First-principles data

intermetallic HfCrIr$_6$ (P4/mmm, No. 123); WC; net spin moment 0.06 μ_B/atom
intermetallic ZrTiCo$_2$ (Fm$\bar{3}$m, No. 225), -2.4% biaxial strain in the (111) plane, other dimensions held; DFT (LDA); net spin moment 0.00 μ_B/atom